First-principles data

| compound | symmetry | system | method | remark | result |
|---|---|---|---|---|---|
| gas-phase dissociative electron attachment e⁻ + phenol → OPh⁻ + H | - | - | PBE0-D3(BJ)//ωB97X-D3(BJ) | not checked against measurements | thermochemical threshold energy at 0 K 1.39 eV |
| reaction PbBr2(g) + e⁻ → PbBr(g) + Br⁻(g) | - | - | PBE0-D3(BJ)//ωB97X-D3(BJ) | not checked against measurements | thermochemical threshold energy at 0 K -0.33 eV |
| Al3Ti | I4/mmm | jump of one host Ti atom into a neighboring Ti vacancy, 3.83 Å jump with fractional vector 0, -1, 0, D022 structure | GGA-PBEsol | not checked against measurements; another atom leaves its site on the way | energy barrier 5.68 eV |
| NiSi(010) surface step CH3NH2(ad) → CH3NH(ad) + H(ad) (Ni/Si-terminated, cell edges b < a < c) | - | - | rev-vdW-DF2 | this method missed its lab check | activation barrier from the adsorbed reactant 0.66 eV; energy of the transition state relative to the gas-phase reactant -0.77 eV |
| amorphous In-Ga-Zn-O (In:Ga:Zn = 10:1:1) | - | Ga atom (bonded to 4 O; 3.64 Å from the defect) at an O vacancy holding one H (charge -1; as H on metal; the missing O was bonded to 3 In; nearest metals In at 2.1 Å, In at 2.1 Å, In at 3.1 Å, In at 3.6 Å and Ga at 3.7 Å) | r²SCAN | not checked against measurements; a learned potential made the glass; it may ionize in a larger cell; metals trap two of the electrons, and in HSE06 such forms are almost never as stable as charge +1; includes a lasting rearrangement of the glass; without the cell's charged background, about 0.2 eV higher per unit of positive charge; with the core hole its sign may differ | initial-state Ga 1s binding-energy shift (relative to its element's mean in the defect-free film) 0.18 eV; initial-state Ga 1s binding-energy shift (relative to the same atom without the defect) -0.13 eV |
| atomic C adsorbed on Al-terminated θ-CuAl2(001) | - | - | rev-vdW-DF2 | - | net Bader charge on the adsorbate -2.55 e; work function change on adsorption (one adsorbate per 1.46 nm²) 0.02 eV; highest harmonic wavenumber of the adsorbate 488 cm-1 |
| Al-substituted 3C-SiC (F-43m) at a doping level of 3.0×10²¹ atoms/cm³ (6.25% of Si lattice positions) | - | periodic array of neutral dopants, at the undoped r2SCAN lattice, no spin-orbit coupling | r²SCAN | not checked against measurements | dopant scattering potential for holes (rms matrix element times cell volume, between states 1.02 Å⁻¹ apart and 0.17 eV from the band edge) 41 eV Å³ |
| tetragonal polymorph of Hf0.5Zr0.5O2 (P42/nmc) with 12.5% of its cation sites taken by Al and 12.5% by Ta | - | stress-free, one quasi-random Hf12Zr12Al4Ta4O64 cell | r2SCAN+rVV10 | not checked against measurements; the tetragonal cell is distorted, and is tetragonal only on average | Hill bulk modulus 166 GPa; Hill shear modulus 59 GPa |
| the aqueous half-reaction [Fe(OH)(H2O)5]²⁺ + H⁺ + e⁻ ⇌ [Fe(H2O)6]²⁺ | - | - | PBE0-D3(BJ)/SMD//B3LYP-D4 with no outer waters | the same calculation in ωB97M-V/SMD missed its lab check; the method's mean absolute error on like measurements is 0.38 V | standard reduction potential vs SHE 1.29 V |
| single Al atom on free-standing ML 1T-SnS2 with a top-bottom S vacancy pair at the shortest possible separation | - | at the transition state for passing through | r2SCAN+rVV10 | the spin state depends on the k-mesh | Hirshfeld moment of Al 0.02 μB; net spin moment 1 μB |
| single W-for-Co substitution 4.3 Å under the mixed Co–Si termination of CoSi(100) | - | - | r2SCAN+rVV10 on rescaled rev-vdW-DF2 geometries | the same calculation in rev-vdW-DF2 missed its lab check on pure metals; the slab may have a lower magnetic state; the clean slab may be magnetic | substitution energy (W taken from solid W, Co returned to ferromagnetic solid Co) 2.55 eV |
| V_O–2F complex near the interface of a-HfO2 on a-In3GaZn2O8 | - | 0.1 Å into the amorphous HfO2 from interface 1 | HSE | one site in one model; a lower structure may be missing; not checked against measurements | binding energy (positive if bound) relative to 2 free F atoms (Fermi level at the VBM of amorphous In3GaZn2O8) 4.58 eV; binding energy (positive if bound) relative to 2 free F atoms (Fermi level at mid-gap of amorphous In3GaZn2O8) 6.48 eV; binding energy (positive if bound) relative to 2 free F atoms (Fermi level at the CBM of amorphous In3GaZn2O8) 8.75 eV |
| wurtzite Ga0.75Sc0.25N alloyed with Y at 12.5% of the cation sites | - | stress-free, one quasi-random Ga30Sc12Y6N48 cell, uniform polarization reversal through the layered hexagonal structure | r2SCAN+rVV10 | this method missed its lab check; real films switch at far lower fields | intrinsic coercive field from the path's steepest slope (forward) 18.6 MV/cm; intrinsic coercive field from the path's steepest slope (backward) 18.6 MV/cm |
| Au atom inserted into amorphous Ta75Si25 | - | relaxed from the largest voids, mean over sites | RPBE on r2SCAN geometries | not checked against measurements; a learned potential made the glass | solution energy (against bulk Au) 1.46 eV |
| gas-phase dissociative electron attachment e⁻ + BBr3(py) → BBr2(py)⁻ + Br | - | py: pyridine | ωB97M-V//ωB97X-D3(BJ) | not checked against measurements | thermochemical threshold energy at 0 K 1.99 eV |
| CHO2 monoanion in an aqueous medium | - | singlet; ligand, in any protonation state: formate | B3LYP-D4/C-PCM with no outer waters | - | highest harmonic wavenumber 2877 cm-1 |
| Ti substituting for Al at the metastable form of the coincidence interface of RuAl(110) with O-terminated α-quartz SiO2(0001) | - | one solute atom per 1.26 nm², matched at 10:6 surface cells, rotated by 0°, SiO2 strained by 1.1% and -1% | r²SCAN | not checked against measurements; an idealized interface, with no sites tried inside the SiO2; the partner has distorted; the clean interface may be only metastable; may not be fully relaxed; the host has moments that may be an artifact; the interface was relaxed in a higher electronic state; the conductor would break within itself first; the fracture surfaces are metastable; the bare oxygen-rich face may have a lower form | free-surface segregation energy from a substitutional site in bulk RuAl (negative if bound) (solute on the RuAl fracture surface) 0.10 eV |
| amorphous InGaZnO4 (cooled at 3 K/ps) | - | O atom (bonded to 4 In and 1 Zn; 2.74 Å from the defect) at an O vacancy holding one H (charge -1; as H on metal; the missing O was bonded to 2 In and 1 Ga; nearest metals Ga at 1.5 Å, In at 1.8 Å, In at 2.3 Å, Zn at 3.1 Å and Zn at 3.2 Å) | r²SCAN | not checked against measurements; a learned potential made the glass; it may ionize in a larger cell; metals trap two of the electrons, and in HSE06 such forms are almost never as stable as charge +1; without the cell's charged background, about 0.2 eV higher per unit of positive charge; with the core hole its sign may differ | initial-state O 1s binding-energy shift (relative to its element's mean in the defect-free film) -0.37 eV; initial-state O 1s binding-energy shift (relative to the same atom without the defect) -0.40 eV |
| gaseous CCl2⁻ | - | doublet, anion of: dichloromethylene | ωB97X-D3(BJ) | - | C-Cl distance (center to ligand) 1.862 Å; Cl-C-Cl angle 104 degrees |
| second saddle point along the reaction path for Si–O bond rupture by NH3 in water-solvated Si(OSiH3)3-OH (cluster model for SiO2) | - | 3 further explicit waters, etchant at 1 mol/L, associative path; at this point: Si-O forms | B3LYP-D4/C-PCM | - | Si-O distance (bond to the leaving group) 1.718 Å; magnitude of the imaginary frequency 72 cm-1; Si-O distance (forming bond) 2.460 Å; angle between the forming bond and the bond to the leaving group 80 degrees |
| single-layer GeSe with the SnS-type structure | - | at -2% strain along the zigzag axis with the other axis held, uniform polarization reversal at fixed lattice, s is the path length over all atoms | r2SCAN+rVV10 | not checked against measurements; the gap closes away from the polar form, so it's sensitive to the k-mesh | energy relative to the start at s = 0.17 Å 45.9 meV per 4-atom cell; energy relative to the start at s = 0.37 Å 256.5 meV per 4-atom cell; energy relative to the start at s = 0.58 Å 408.3 meV per 4-atom cell; energy relative to the start at s = 0.88 Å 254.6 meV per 4-atom cell; energy relative to the start at s = 1.13 Å 232.5 meV per 4-atom cell |
| ZrO2(-111) (monoclinic, hydroxylated, bridging OH at 4.5 nm⁻²) | - | N atom (in C6H17N2OZr; bonded to 2 C and Zr, and to Zr of the surface) of the adsorbed product of the step O-Zr(NEtMe)3* + H2O → O-Zr(NEtMe)2(OH)* + HNEtMe (earlier: Zr(NEtMe)4 binds at O-H and loses NEtMe as HNEtMe), coverage 0.75 per nm² | r2SCAN ΔSCF on r2SCAN+rVV10 geometries | its lab check passed, but had no case like this; the product may have lower forms | core-level N 1s binding energy (from the vacuum level of the adsorbate-free surface, calibrated to one measured line) 402.71 eV |
| Si DB with three O nearest neighbours near the interface of SiO2/4H-SiC, polar faces | - | 4.6 Å into the amorphous SiO2 from interface 1, the Si face, (0001), of 4H-SiC against SiO2, total charge 0, reaction: Si-H + HCl → Si-Cl + H2 | RPBE + transition-state theory with a kT/h prefactor | one path at one site in one model; not checked against measurements | log10 of the zero-point-corrected forward rate per second (at 125 °C) -3.2; log10 of the zero-point-corrected forward rate per second (at 400 °C) 3.6 |
| a-HfO2 (6.7 OH/nm²) | - | HfCl4 adsorbed on a full inhibitor layer of pyrrole (bound by pyrrole + OH* → C4H4N* + H2O; 3.3 per nm²), 1.19 nm² cell | transition-state theory on optB88-vdW//r2SCAN+rVV10 | not checked against measurements; one patch of a glass that a learned potential made; with estimated vibrations | Arrhenius activation energy of molecular desorption (250 °C) 1.00 eV; log10 of the rate constant of molecular desorption in s⁻¹ (150 °C) 6.3; log10 of the rate constant of molecular desorption in s⁻¹ (250 °C) 8.6; log10 of the rate constant of molecular desorption in s⁻¹ (350 °C) 10.1 |